Calculations on substitutional N at the O site in a-InGaZnO with In:Ga:Zn = 1:1:4 (at an O site originally bonded to Zn at 1.97 Å, Zn at 1.97 Å, In at 2.08 Å, In at 2.48 Å, Fermi level at the conduction band minimum, against ½N2 and ½O2) with HISS (remark: a learned potential made the glass; not checked against measurements, and a related check on crystals missed; a single hole may be bound too weakly; one site in one model) yield an E_form, charge state 0 of 4.73 eV.